cobalt disilicide (CoSi₂), thin (110)-oriented layer, about 11 Å thick, with Pt for the outermost Si by WC => DOS within ~0.2 eV of EF 0.636 states/eV per atom
tetragonal TlCu₂Te₂(100) surface (I4/mmm), 7.8 Å film by DFT-r2SCAN => DOS within ~0.2 eV of EF 0.528 states/eV per atom
VCoSi (Pnma), (010) surface, 3.5 Å film by DFT-r2SCAN (remark: doubtful) => DOS within ~0.2 eV of EF 0.678 states/eV per atom
orthorhombic Ta₂ZrC₃ (Immm) by DFT-PBE => DOS within ~0.2 eV of EF 0.296 states/eV per atom